Computed values

NaCl-type Al0.75Sc0.25N with La substituting 8.33% of the cations, stress-free, one quasi-random Al32Sc12La4N48 cell by r²SCAN+rVV10 => effective coordination number of Al 5.0, mean bond length of Al 2.021 Å, effective coordination number of Sc 5.3, mean bond length of Sc 2.177 Å, effective coordination number of La 5.6, mean bond length of La 2.419 Å